DFT results

Task: estimate the BEEF-vdW result for HfZr3Co4Ni4In4 (space group P-43m) (remark: doubtful).
Answer: E_mix (ref. HfCoNiIn and ZrCoNiIn, both F4̄3m) 0.463 meV atom⁻¹